[r²SCAN+rVV10] Rb2SnI6 (space group Fm-3m): ρ = 4.58 g/cc, decomposition energy (negative if stable) = 11 meV atom⁻¹, E_coh per atom = 2.54 eV atom⁻¹
[r²SCAN+rVV10] RaMg2Sb2 (space group P-3m1): ρ = 5.15 g/cc, decomposition energy (negative if stable) = -108 meV atom⁻¹, E_coh per atom = 3.08 eV atom⁻¹
[r²SCAN+U] MnSnF4 (space group P-1): ρ = 4.73 g/cc, decomposition energy (negative if stable) = 18 meV atom⁻¹
[r²SCAN+U] MgV2O5 (space group Pmmn): ρ = 3.70 g/cc, decomposition energy (negative if stable) = 82 meV atom⁻¹
[revTPSS] PdAg2 (space group P-3m1): ρ = 11.28 g/cc, electronic density of states at the Fermi level N(EF) = 0.40 per eV per atom
[r2SCAN] Sr2Cu6As5 (space group I4/mmm): ρ = 6.68 g/cc, decomposition energy (negative if stable) = 13 meV atom⁻¹, E_coh per atom = 3.64 eV atom⁻¹, electronic density of states at the Fermi level N(EF) = 0.24 per eV per atom
[r²SCAN+rVV10] Cs2WS4 (space group Pnma): ρ = 4.16 g/cc, decomposition energy (negative if stable) = -134 meV atom⁻¹, E_coh per atom = 4.40 eV atom⁻¹
[r²SCAN+U] FeTi2O2(PO4)2 (space group P21/c): ρ = 3.54 g/cc, decomposition energy (negative if stable) = -7 meV atom⁻¹